Simulation summary

| compound | symmetry | case | functional | remark | result |
|---|---|---|---|---|---|
| amorphous InGaZnO4 (cooled at 3 K/ps) | - | In atom (neighbours O at 2.08, 2.14, 2.15, 2.22, 2.24 and 2.30 Å; nearest metal Zn at 2.92 Å; 4.73 Å from the defect) at an O vacancy (charge +1; the missing O was bonded to 1 Ga and 2 Zn; nearest metals Ga at 1.8 Å, Zn at 2.1 Å, Zn at 2.1 Å, Zn at 3.2 Å and Zn at 3.5 Å) | LAK on r²SCAN geometries | not checked against measurements; a learned potential made the glass; the isotropic part lacks core polarization; this form is never the stable one in HSE06 | ¹¹⁵In Fermi contact hyperfine coupling 74.3 MHz; ¹¹⁵In hyperfine coupling tensor principal component (smallest in magnitude) 73.0 MHz; intermediate-magnitude principal value of the ¹¹⁵In hyperfine tensor 74.0 MHz; ¹¹⁵In hyperfine coupling tensor principal component (largest in magnitude) 75.8 MHz |
| nitrogen substituting for oxygen in amorphous indium gallium zinc oxide (In:Ga:Zn = 2:1:1) | - | on a host O site, original nearest neighbours Zn (1.99 Å), Zn (2.02 Å), In (2.15 Å) and In (2.17 Å) | r2SCAN | a learned potential made the glass; not checked against measurements, and a related check on crystals missed; one site in one model | reaction energy for filling the oxygen vacancy with ½N2 (charge state 0 → -1, Fermi level at the CBM, negative if favorable) 0.08 eV; reaction energy for filling the oxygen vacancy with ½N2 (charge state +2 → -1, Fermi level at the CBM, negative if favorable) -0.02 eV |
| Ru | P63/mmc | adsorbed atomic Cl on the (0001) surface, unreconstructed, with the B step (close-packed, with a triangular microfacet), on the vicinal (01-19) surface with terraces 10.5 Å wide on average, between A and B steps in turn, one Cl per 8.1 Å of step, with Cl at the step, bonded to 1 Ru of the step's edge and 1 Ru of the terrace | PBEsol | - | vertical distance above the unrelaxed step edge 0.23 Å; lateral distance from the unrelaxed step edge (positive towards the lower terrace) 2.34 Å; shortest chlorine-ruthenium distance 2.41 Å |
| reaction MoI4* + Si* → MoI3* + SiI* on Si-terminated hexagonal MoSi2(10-11) | - | - | optB88-vdW//rev-vdW-DF2 | this method puts whole depositions too far uphill; the surface itself rearranges | reaction energy with each species adsorbed separately -0.32 eV |
| gas-phase reaction Ta(iBu)Cl4 → TaHCl4 + Me2C=CH2 | - | - | ωB97M(2)//PBE0-D3(BJ) | not checked against measurements; the saddle lies below the separated products | one-step activation enthalpy at 298 K 79.4 kJ/mol |
| 3C-SiC | - | substitutional Be on the C site, 1×10²⁰ cm⁻³ defects in the +4 charge state, Be displaced on relaxation into an interstitial–vacancy-like pair, without phonon–carrier scattering | PBEsol (partly with r²SCAN force constants) + T-matrix and Boltzmann transport | the same calculation in r2SCAN missed its lab check on dopants that give free carriers; the defect's scattering is probably a little low; may not be converged in the phonon mesh; from a small supercell, whose images affect the defect strongly | relative decrease in lattice thermal conductivity κL at 300 K 57 %; Δ(1/κ) at 300 K 2.8 m K/kW |
| c-Si | - | complex of a substitutional Ga atom and a substitutional Zn atom, charge 0, spin 1/2, about Cs symmetry, nucleus: Zn with 3 Si at 2.32 to 2.40 Å, part of the defect, 2.39 Å from the atom with the most spin | PBEsol on HSE06 geometries | probably depends on the cell's size; the isotropic part lacks core polarization | isotropic part of the zinc-67 hyperfine coupling -4.53 MHz; b(⁶⁷Zn) (hyperfine convention A∥ = a + 2b) 5.84 MHz |
| a-SiO2 with surface OH (rearranged structure) after OH → F exchange at 4.1 sites/nm² | - | periodic surface cell, 1.45 nm² in area | r²SCAN+rVV10 | a rebuilt layer, which a real surface needn't reach; one patch of a glass that a learned potential made | valence-band maximum (VBM) of the upper half-slab on the absolute vacuum scale -9.16 eV; lowest unoccupied eigenvalue of the upper half of the slab, aligned to the vacuum level -2.43 eV |
| amorphous HfO2 with 6.7 OH per nm², then modified (OH replaced by F: 0.8 per nm²) | - | recoil ejection of F from the surface, kick along the outward normal to the F atom, which has 1 F-Hf bond to the surface and is outermost, 1.19 nm² cell at 0 K, one trajectory after a recoil of 8.367 eV | r²SCAN molecular dynamics | the fragment may still share charge with the slab where its flight was stopped; a learned potential made the glass | displacement of F along the outward surface normal after 5.97 fs 0.54 Å; displacement of F along the outward surface normal after 12.51 fs 1.07 Å; displacement of F along the outward surface normal after 18.52 fs 1.52 Å; displacement of F along the outward surface normal after 26.44 fs 2.05 Å; displacement of F along the outward surface normal after 35.11 fs 2.58 Å; displacement of F along the outward surface normal after 42.61 fs 3.01 Å |
| gas-phase ion-pair formation e⁻ + Ir(EtCp)(C2H4)2 → Ir(C2H4)2⁺ + EtCp⁻ + e⁻ | - | - | ωB97M-V//ωB97X-D3(BJ) | not checked against measurements; a ground state's spin is unsure | 0 K thermochemical threshold energy 9.71 eV |
| free pair of neutral carbon and manganese atoms | - | energy: CM frame, scattering: classical, potential: repulsive part, state: lowest found | scalar-relativistic r²SCAN | not checked against measurements | momentum-transfer cross section at 100 eV 1.81 Å²; momentum-transfer cross section at 300 eV 1.06 Å²; momentum-transfer cross section at 1000 eV 0.486 Å²; momentum-transfer cross section at 3000 eV 0.197 Å² |
| single Cu adatom on Zn_1ML/Cu(100) (pseudomorphic) | - | - | transition-state theory on RPBE with r²SCAN+rVV10's prefactor | not checked against measurements; the added element's arrangement is assumed | rate constant k_hop(25 °C) per path, easiest direction 890000 s⁻¹; rate constant k_hop(100 °C) per path, easiest direction 1.9e+07 s⁻¹; rate constant k_hop(250 °C) per path, easiest direction 6e+08 s⁻¹; rate constant k_hop(400 °C) per path, easiest direction 4.1e+09 s⁻¹ |